Calculations on a Zn atom (bonded to 3 O; 3.34 Å from the defect) at interstitial H (charge +1; as a hydroxyl; nearest metals Zn at 2.4 Å, Zn at 2.4 Å, Zn at 2.6 Å, In at 2.6 Å and In at 2.9 Å) in amorphous InZnO_x (In/Zn = 1/3) with HSE06 on r²SCAN geometries (remark: such values missed their lab check; a learned potential made the glass) yield a ⁶⁷Zn NMR quadrupolar coupling parameter C_Q of 53.9 MHz.
With LAK on r²SCAN geometries, we obtain for a Zn atom (bonded to 4 O; 3.14 Å from the defect) at an O vacancy holding one H (charge +1; as H on metal; the missing O was bonded to 1 Ga and 3 Zn; nearest metals Zn at 1.8 Å, Zn at 1.9 Å, Zn at 2.8 Å, Ga at 3.0 Å and Zn at 3.2 Å) in amorphous GaZnO_x (Ga/Zn = 1/2) (remark: such values missed their lab check; a learned potential made the glass; includes a lasting rearrangement of the glass) a ⁶⁷Zn NMR quadrupolar coupling parameter C_Q of -37.0 MHz.